First-principles data

baddeleyite-type HfO2, N incorporated on the O sublattice paired with Sn incorporated on the Hf sublattice by HSE06 → charge-state transition level (2+/4+) referenced to the VBM 1.15 eV, charge-state transition level (2+/4+) under the CBM 4.54 eV, charge-state transition level (+/2+) referenced to the VBM 1.69 eV, charge-state transition level (+/2+) under the CBM 4.00 eV, charge-state transition level (-/+) referenced to the VBM 1.72 eV, charge-state transition level (-/+) under the CBM 3.97 eV
cuprite (Cu2O), Cl incorporated on the O sublattice paired with Zn incorporated on the Cu sublattice by HSE06 (remark: the host may rearrange around Cl_O–Zn_Cu(-1)) → charge-state transition level (-/0) referenced to the VBM 1.51 eV, charge-state transition level (-/0) under the CBM 0.52 eV